{"formula": "SiC", "sg": "F-43m", "case": "V on Si's site at the C core of the 30° Shockley partial, Burgers vector 1/6⟨112⟩, line along ⟨110⟩, glide plane (111), core structure: glide set, with its core atoms paired along the line, one defect per 12.3 Å of line", "xc": "DFT (r2SCAN)", "remark": "not checked against measurements", "core-site defect level (+1/0) above bulk Ev [eV]": 0.72, "charge transition level ε(+1/0) in the bulk, relative to the VBM [eV]": 1.07}
{"formula": "elemental silicon", "sg": "Fd-3m, no. 227", "case": "germanium interstitial at the extrinsic Frank partial, Burgers vector 1/3⟨111⟩, line along ⟨110⟩, fault plane (111), core structure: 5/7 ring, with every atom fourfold, one defect per 15.4 Å of line", "xc": "DFT (r2SCAN)", "remark": "not checked against measurements", "charge transition level ε(+2/0) in the bulk, relative to the VBM [eV]": 0.42}